{"compound": "rock-salt silver chloride(110) surface", "system": "11.9-Å-thick slab", "method": "GGA-PBE", "mean distance to the nearest neighbour [Å]": 2.703, "distance between the film's outermost nuclei [Å]": 10.03, "shortest distance between two atoms [Å]": 2.666}
{"compound": "Hf3Zr2S10", "space_group": "C2/m, No. 12", "system": "sheet, layer number N = 1", "method": "PBE+D3(BJ)", "mean distance to the nearest neighbour [Å]": 2.543, "height between the outermost atoms [Å]": 2.921, "lattice constant a [Å]": 3.628, "lattice constant b [Å]": 31.38}
{"compound": "Ga5As2Sb3(11-20) surface", "space_group": "R3m, No. 160", "system": "4.3-Å-thick slab", "method": "GGA-PBE", "mean distance to the nearest neighbour [Å]": 2.542, "distance between the film's outermost nuclei [Å]": 2.931, "shortest distance between two atoms [Å]": 2.436}
{"compound": "MnFePBr", "space_group": "Pmm2, No. 25", "system": "sheet, 2L", "method": "rVV10", "mean distance to the nearest neighbour [Å]": 2.342, "height between the outermost atoms [Å]": 9.112, "mean spacing of the layers [Å]": 5.866}
{"compound": "MnP-type palladium monosilicide(001) surface", "space_group": "Pnma, No. 62", "system": "6.1-Å-thick slab", "method": "GGA-PBEsol", "mean distance to the nearest neighbour [Å]": 2.409, "distance between the film's outermost nuclei [Å]": 4.890, "shortest distance between two atoms [Å]": 2.404}
{"compound": "CsCNS(100) surface", "space_group": "Pnma, No. 62", "system": "8.2-Å-thick slab", "method": "r²SCAN", "mean distance to the nearest neighbour [Å]": 1.793, "distance between the film's outermost nuclei [Å]": 7.563, "shortest distance between two atoms [Å]": 1.179}
{"compound": "InGaP2(11-20) surface", "space_group": "R-3m, No. 166", "system": "5.6-Å-thick slab", "method": "GGA-PBEsol", "mean distance to the nearest neighbour [Å]": 2.535, "distance between the film's outermost nuclei [Å]": 3.947, "shortest distance between two atoms [Å]": 2.456}
{"compound": "rock-salt lutetium monosulfide(001) surface", "system": "15.9-Å-thick slab", "method": "GGA-PBEsol", "mean distance to the nearest neighbour [Å]": 2.593, "distance between the film's outermost nuclei [Å]": 13.61, "shortest distance between two atoms [Å]": 2.500}
{"compound": "SnPtSe4(110) surface", "space_group": "Imma, No. 74", "system": "5.4-Å-thick slab", "method": "GGA-PBE", "mean distance to the nearest neighbour [Å]": 2.503, "distance between the film's outermost nuclei [Å]": 3.183, "shortest distance between two atoms [Å]": 2.455}
{"compound": "Ni3Fe(100) surface", "space_group": "I4/mmm, No. 139", "system": "3.5-Å-thick slab", "method": "GGA-PBEsol", "mean distance to the nearest neighbour [Å]": 2.372, "distance between the film's outermost nuclei [Å]": 1.649, "shortest distance between two atoms [Å]": 2.369}
{"compound": "C49 titanium disilicide(001) surface", "space_group": "Cmcm, No. 63", "system": "8.9-Å-thick slab", "method": "GGA-PBE", "mean distance to the nearest neighbour [Å]": 2.479, "distance between the film's outermost nuclei [Å]": 7.402, "shortest distance between two atoms [Å]": 2.371}
{"compound": "beta-InSe", "space_group": "P63/mmc", "system": "sheet, 2 layers", "method": "PBE+D3(BJ)", "mean distance to the nearest neighbour [Å]": 2.655, "height between the outermost atoms [Å]": 13.77, "mean spacing of the layers [Å]": 8.392}
{"compound": "W2MoSi6(100) surface", "space_group": "C2/m, No. 12", "system": "11.8-Å-thick slab", "method": "GGA-PBE", "mean distance to the nearest neighbour [Å]": 2.573, "distance between the film's outermost nuclei [Å]": 10.35, "shortest distance between two atoms [Å]": 2.533}
{"compound": "TaW2Ge2Si4(010) surface", "space_group": "Cm, No. 8", "system": "6.9-Å-thick slab", "method": "GGA-PBEsol", "mean distance to the nearest neighbour [Å]": 2.562, "distance between the film's outermost nuclei [Å]": 5.081, "shortest distance between two atoms [Å]": 2.492}
{"compound": "alumina (Al2O3)", "space_group": "R3m, No. 160", "system": "(11-20) slab, 9.1-Å-thick slab", "method": "GGA-PBE", "mean distance to the nearest neighbour [Å]": 1.813, "distance between the film's outermost nuclei [Å]": 8.737, "shortest distance between two atoms [Å]": 1.711}
{"compound": "Ag2PdSn(100) surface", "space_group": "Pmmn, No. 59", "system": "7.0-Å-thick slab", "method": "DFT-LDA", "mean distance to the nearest neighbour [Å]": 2.741, "distance between the film's outermost nuclei [Å]": 4.805, "shortest distance between two atoms [Å]": 2.674}
{"compound": "iron (Fe)", "system": "(111) film, thickness ~8 Å, Ru replacing the outermost Fe atoms", "method": "GGA-PBEsol", "mean distance to the nearest neighbour [Å]": 2.407, "height between the outermost atoms [Å]": 6.233, "distance from a replaced site to the nearest atom of the rest of the film [Å]": 2.502}
{"compound": "rhombohedral Bi2Se3", "space_group": "R-3m", "system": "sheet, 2 layers", "method": "PBE+D3(BJ)", "mean distance to the nearest neighbour [Å]": 2.903, "height between the outermost atoms [Å]": 16.52, "mean spacing of the layers [Å]": 9.507}
{"compound": "magnesium plumbide (Mg2Pb)", "space_group": "Fm-3m, No. 225", "system": "(110) slab, 9.8-Å-thick slab", "method": "GGA-PBE", "mean distance to the nearest neighbour [Å]": 2.957, "distance between the film's outermost nuclei [Å]": 7.825, "shortest distance between two atoms [Å]": 2.914}
{"compound": "GaAlSb2(11-20) surface", "space_group": "R3m, No. 160", "system": "6.6-Å-thick slab", "method": "GGA-PBE", "mean distance to the nearest neighbour [Å]": 2.684, "distance between the film's outermost nuclei [Å]": 4.917, "shortest distance between two atoms [Å]": 2.672}
{"compound": "potarite (PdHg)", "space_group": "P4/mmm", "system": "(110) surface, 8.5 Å film", "method": "DFT-LDA", "mean distance to the nearest neighbour [Å]": 2.758, "distance between the film's outermost nuclei [Å]": 6.620, "shortest distance between two atoms [Å]": 2.707}
{"compound": "Ta3CN2", "space_group": "Amm2", "system": "(010) surface, 9.2 Å film", "method": "GGA-PBE", "mean distance to the nearest neighbour [Å]": 2.057, "distance between the film's outermost nuclei [Å]": 8.263, "shortest distance between two atoms [Å]": 1.985}
{"compound": "AuIn2(100) surface", "space_group": "P4/nmm, No. 129", "system": "7.1-Å-thick slab", "method": "GGA-PBE", "mean distance to the nearest neighbour [Å]": 2.884, "distance between the film's outermost nuclei [Å]": 5.937, "shortest distance between two atoms [Å]": 2.753}
{"compound": "Si3CGe2", "space_group": "P3m1", "system": "(11-20) surface, 9.1 Å film", "method": "GGA-PBEsol", "mean distance to the nearest neighbour [Å]": 2.145, "distance between the film's outermost nuclei [Å]": 8.655, "shortest distance between two atoms [Å]": 1.818}
{"compound": "InGaNAs(11-20) surface", "space_group": "R3m, No. 160", "system": "7.2-Å-thick slab", "method": "r²SCAN", "mean distance to the nearest neighbour [Å]": 2.145, "distance between the film's outermost nuclei [Å]": 6.915, "shortest distance between two atoms [Å]": 1.923}
{"compound": "4H-zinc sulfide(11-20) surface", "system": "3.8-Å-thick slab", "method": "GGA-PBEsol", "mean distance to the nearest neighbour [Å]": 2.237, "distance between the film's outermost nuclei [Å]": 2.236, "shortest distance between two atoms [Å]": 2.236}
{"compound": "AlGaN2(11-20) surface", "space_group": "P3m1, No. 156", "system": "9.5-Å-thick slab", "method": "GGA-PBE", "mean distance to the nearest neighbour [Å]": 1.875, "distance between the film's outermost nuclei [Å]": 8.056, "shortest distance between two atoms [Å]": 1.802}
{"compound": "MgCd3S2Te2(11-20) surface", "space_group": "R3m, No. 160", "system": "10.8-Å-thick slab", "method": "GGA-PBEsol", "mean distance to the nearest neighbour [Å]": 2.574, "distance between the film's outermost nuclei [Å]": 9.702, "shortest distance between two atoms [Å]": 2.373}
{"compound": "CaAgP(10-10) surface", "space_group": "P-62m, No. 189", "system": "6.0-Å-thick slab", "method": "GGA-PBEsol", "mean distance to the nearest neighbour [Å]": 2.651, "distance between the film's outermost nuclei [Å]": 4.886, "shortest distance between two atoms [Å]": 2.538}
{"compound": "Ruddlesden–Popper Cs2CdCl4", "space_group": "I4/mmm", "system": "(100) surface, 13.4 Å film", "method": "GGA-PBE", "mean distance to the nearest neighbour [Å]": 2.882, "distance between the film's outermost nuclei [Å]": 11.05, "shortest distance between two atoms [Å]": 2.541}
{"compound": "CoCu2", "space_group": "P-3m1", "system": "(11-20) surface, 5.0 Å film", "method": "GGA-PBEsol", "mean distance to the nearest neighbour [Å]": 2.378, "distance between the film's outermost nuclei [Å]": 3.665, "shortest distance between two atoms [Å]": 2.299}
{"compound": "NiCu3", "space_group": "C2/m", "system": "(010) surface, 6.3 Å film", "method": "GGA-PBEsol", "mean distance to the nearest neighbour [Å]": 2.418, "distance between the film's outermost nuclei [Å]": 4.909, "shortest distance between two atoms [Å]": 2.340}